r2SCAN meta-GGA run on LaCaH₅ (I4₁md) finished: first-neighbor distance r(Ca–H) = 2.37 angstrom, first-neighbor distance r(La–H) = 2.40 angstrom, nearest-neighbour H–H distance = 2.43 angstrom
r2SCAN+rVV10 run on C₈H₁₂CuN₁₈O₆ (P-1) finished: first-neighbor distance r(N–H) = 1.02 angstrom, first-neighbor distance r(C–H) = 1.09 angstrom, first-neighbor distance r(O–N) = 1.24 angstrom, nearest-neighbour N–N distance = 1.28 angstrom, first-neighbor distance r(C–N) = 1.32 angstrom, first-neighbor distance r(Cu–N) = 1.95 angstrom
r2SCAN+rVV10 run on ordered Hg₀.₅Cd₀.₅I₂ (P-4m2) finished: first-neighbor distance r(Cd–I) = 2.80 angstrom, first-neighbor distance r(Hg–I) = 2.82 angstrom
r2SCAN meta-GGA run on Zn₃CuNi₂Hf₃ (P-62m) finished: first-neighbor distance r(Cu–Zn) = 2.45 angstrom, first-neighbor distance r(Ni–Zn) = 2.58 angstrom, first-neighbor distance r(Hf–Ni) = 2.66 angstrom
r2SCAN+rVV10 run on Cs2PbYbCl6 (Fm-3m) finished: first-neighbor distance r(Yb–Cl) = 2.67 angstrom, first-neighbor distance r(Pb–Cl) = 2.83 angstrom, first-neighbor distance r(Cs–Cl) = 3.89 angstrom
r2SCAN+U run on CdFeSnO4 (Imma) finished: first-neighbor distance r(Sn–O) = 2.04 angstrom, first-neighbor distance r(Fe–O) = 2.12 angstrom, first-neighbor distance r(Cd–O) = 2.17 angstrom
r2SCAN meta-GGA run on InPd₂Sr (P6₃/mmc) finished: first-neighbor distance r(Pd–In) = 2.72 angstrom, first-neighbor distance r(Sr–Pd) = 3.11 angstrom
r2SCAN meta-GGA run on Al₂Er (Fd-3m) finished: nearest-neighbour Al–Al distance = 2.75 angstrom, first-neighbor distance r(Er–Al) = 3.23 angstrom
r2SCAN meta-GGA run on Ag₅SeO₆ (C2/m) finished: first-neighbor distance r(Se–O) = 1.80 angstrom, first-neighbor distance r(Ag–O) = 2.24 angstrom
r2SCAN meta-GGA run on V3NiIr2 (Cmmm) finished: first-neighbor distance r(V–Ir) = 2.59 angstrom, first-neighbor distance r(V–Ni) = 2.59 angstrom
r2SCAN meta-GGA run on Cu₃ErBa₂O₇ (Pmmm) finished: first-neighbor distance r(Cu–O) = 1.85 angstrom, first-neighbor distance r(Er–O) = 2.36 angstrom, first-neighbor distance r(Ba–O) = 2.72 angstrom
r2SCAN meta-GGA run on In₂RuLaBa (P4/mmm) finished: first-neighbor distance r(La–Ru) = 2.59 angstrom, first-neighbor distance r(Ru–In) = 2.70 angstrom, first-neighbor distance r(Ba–In) = 3.74 angstrom
r2SCAN meta-GGA run on HfSc₃Si₈ (Pmm2) finished: nearest-neighbour Si–Si distance = 2.35 angstrom, first-neighbor distance r(Sc–Si) = 2.71 angstrom, first-neighbor distance r(Hf–Si) = 2.72 angstrom
r2SCAN+rVV10 run on Tl₃KRb₄I₈ (R-3m) finished: first-neighbor distance r(K–I) = 3.51 angstrom, first-neighbor distance r(Tl–I) = 3.51 angstrom, first-neighbor distance r(Rb–I) = 3.62 angstrom
r2SCAN+rVV10 run on AuPdBa₂P₂ (P-6m2) finished: first-neighbor distance r(Au–P) = 2.48 angstrom, first-neighbor distance r(Pd–P) = 2.48 angstrom, first-neighbor distance r(Ba–Pd) = 3.34 angstrom
r2SCAN meta-GGA run on CdAg₆F₁₂ (R-3) finished: first-neighbor distance r(Ag–F) = 2.15 angstrom, first-neighbor distance r(Cd–F) = 2.20 angstrom
r2SCAN meta-GGA run on Ti₄Pb₃BaO₁₂ (Pmm2) finished: first-neighbor distance r(Ti–O) = 1.75 angstrom, first-neighbor distance r(Pb–O) = 2.48 angstrom, first-neighbor distance r(Ba–O) = 2.76 angstrom
r2SCAN meta-GGA run on CoTa₄Si (I422) finished: first-neighbor distance r(Co–Si) = 2.49 angstrom, first-neighbor distance r(Ta–Co) = 2.62 angstrom
r2SCAN+rVV10 run on MgYbRb₂As₂ (P-4m2) finished: first-neighbor distance r(Mg–As) = 2.83 angstrom, first-neighbor distance r(Yb–As) = 2.83 angstrom, first-neighbor distance r(Rb–As) = 3.61 angstrom
r2SCAN meta-GGA run on GaZnNi (Pmmm) finished: first-neighbor distance r(Ni–Ga) = 2.41 angstrom, first-neighbor distance r(Ni–Zn) = 2.47 angstrom
r2SCAN meta-GGA run on ordered LaZnIn₀.₅Ga₀.₅ (P3m1) finished: first-neighbor distance r(Zn–Ga) = 2.75 angstrom, first-neighbor distance r(Zn–In) = 2.75 angstrom, first-neighbor distance r(La–Zn) = 3.14 angstrom, first-neighbor distance r(La–Ga) = 3.15 angstrom
r2SCAN meta-GGA run on Ga₃RhTi₄ (P4/mmm) finished: first-neighbor distance r(Ti–Ga) = 2.72 angstrom, first-neighbor distance r(Ti–Rh) = 2.72 angstrom
r2SCAN+rVV10 run on MnCsP₂Se₇ (C2) finished: first-neighbor distance r(P–Se) = 2.17 angstrom, first-neighbor distance r(Mn–Se) = 2.54 angstrom, first-neighbor distance r(Cs–Se) = 3.57 angstrom
r2SCAN meta-GGA run on AlHfNi₂ (P6₃/mmc) finished: first-neighbor distance r(Ni–Al) = 2.43 angstrom, first-neighbor distance r(Ni–Hf) = 2.67 angstrom